First-principles data

[r2SCAN+rVV10] monoclinic TlMoCl₄ [C2/c, #15]: maximum on-site magnetic moment = 1.91 Bohr magnetons, magnetization = 0.00 T, FM stabilisation energy against the most favourable competing order = -81.7 meV per magnetic atom